| Formula | Symmetry | Method | Result | observed |
|---|---|---|---|---|
| Sr2MgIr3 | P63/mmc | r²SCAN | crystallographic density D_x 10.78 g/cc; energy of cohesion 4.73 eV atom⁻¹; DOS at E_F 0.761 per eV per atom | - |
| PaAsTe | P4/nmm | r²SCAN+rVV10 | crystallographic density D_x 9.38 g/cc; E_compound − E_competing phases 37 meV atom⁻¹; energy of cohesion 5.17 eV atom⁻¹; DOS at E_F 0.73 per eV per atom | - |
| iridarsenite (IrAs2) | - | r²SCAN | crystallographic density D_x 10.73 g/cc; E_compound − E_competing phases -115 meV atom⁻¹; energy of cohesion 4.84 eV atom⁻¹ | density 10.92 g/cm³ (iridarsenite) |
| LaOI | R-3m | r²SCAN+rVV10 | crystallographic density D_x 5.77 g/cc; E_compound − E_competing phases 138 meV atom⁻¹; energy of cohesion 5.81 eV atom⁻¹ | - |
| Gd2GeCl2 | P-3m1 | r²SCAN+rVV10 | crystallographic density D_x 5.67 g/cc; E_compound − E_competing phases -22 meV atom⁻¹; energy of cohesion 4.96 eV atom⁻¹ | - |
| K3AsTe4 | Pnma | r²SCAN+rVV10 | crystallographic density D_x 3.79 g/cc; E_compound − E_competing phases 53 meV atom⁻¹; energy of cohesion 2.72 eV atom⁻¹ | - |
| Sc4Rh7Si6 | Im-3m | r²SCAN | crystallographic density D_x 6.93 g/cc; E_compound − E_competing phases -9 meV atom⁻¹; energy of cohesion 5.95 eV atom⁻¹; DOS at E_F 0.47 per eV per atom | - |
| SrAg4As2 | R-3m | r²SCAN | crystallographic density D_x 7.56 g/cc; E_compound − E_competing phases 24 meV atom⁻¹; energy of cohesion 3.10 eV atom⁻¹; DOS at E_F 0.08 per eV per atom | - |
| Sr2Pb2EuCu3O8 | P4/mmm | r²SCAN | crystallographic density D_x 7.63 g/cc; E_compound − E_competing phases 2 meV atom⁻¹; energy of cohesion 4.68 eV atom⁻¹ | - |
| H2Cl2O5 | P1 | PBE+D3 | crystallographic density D_x 1.89 g/cc | - |
| cubic BaF2 | - | r²SCAN+rVV10 | crystallographic density D_x 4.97 g/cc; E_compound − E_competing phases -835 meV atom⁻¹; energy of cohesion 5.56 eV atom⁻¹ | density 4.83 g/cm³ (cubic, 298 K), cohesive energy 5.311 eV per atom |
| KMnCrTe2 | P42/mmc | r²SCAN+rVV10 | crystallographic density D_x 4.75 g/cc; E_compound − E_competing phases 24 meV atom⁻¹; energy of cohesion 3.35 eV atom⁻¹ | - |
| Na3Mg2SbO6 | C2/m | GGA-PBE | crystallographic density D_x 4.05 g/cc; E_compound − E_competing phases -31 meV atom⁻¹; energy of cohesion 4.31 eV atom⁻¹ | - |
| Rb3MoI3Br3 | P63 | r²SCAN+rVV10 | crystallographic density D_x 3.27 g/cc; E_compound − E_competing phases 95 meV atom⁻¹; energy of cohesion 3.00 eV atom⁻¹; DOS at E_F 0.00 per eV per atom | - |
| Ba3ReO2N3 | C2/m | r²SCAN | crystallographic density D_x 6.73 g/cc; E_compound − E_competing phases -102 meV atom⁻¹; energy of cohesion 5.46 eV atom⁻¹ | - |
| Ba2Co3O8 | P-1 | r²SCAN+U | crystallographic density D_x 5.36 g/cc; E_compound − E_competing phases 123 meV atom⁻¹ | - |